Within r²SCAN molecular dynamics, one impact of a neutral 75 eV Ar atom on HfO₂(1̄11) (monoclinic, fluorinated, 18.3 F/nm²) (incident along the normal, aimed at a point 0.1 Å from the middle of the widest gap between the top atoms, on a line that passes 1.73 Å from F 1.0 Å above the top and 1.85 Å from F 0.3 Å above the top, slab at 0 K, depths below the host's highest atom, negative above it) (remark: one trajectory, not a mean) is found to have an E_kin of the slab at 0.7 fs of 0.00 eV, an E_kin of the slab at 4.1 fs of 0.00 eV, an E_kin of the slab at 7.5 fs of 0.00 eV, an E_kin of the slab at 11 fs of 0.07 eV, an E_kin of the slab at 14.5 fs of 0.66 eV and an E_kin of the slab at 19.5 fs of 10.75 eV.